compound	functional	result
Σ7 (321)[-111] symmetric tilt grain boundary in rock-salt TiN	r²SCAN	shortest N-N distance 2.45 Å; shortest N-Ti distance 1.96 Å; shortest Ti-Ti distance 2.52 Å
(32-54) TB in WC-type TaN	r²SCAN	shortest N-N distance 2.52 Å; shortest N-Ta distance 2.01 Å; shortest Ta-Ta distance 2.84 Å